First-principles data

formula	space group	case	method	C LVM energy (lowest of 3 modes, fixed host) [meV]	intermediate ħω of the three localized C modes in a rigid host lattice [meV]	highest C vibrational frequency ħω in the rigid-lattice approximation [meV]
NiSi2	Fm-3m, #225	C interstitial defect, most favorable position, C surrounded by 3 Si and 1 Ni atoms	r2SCAN meta-GGA	57	86	103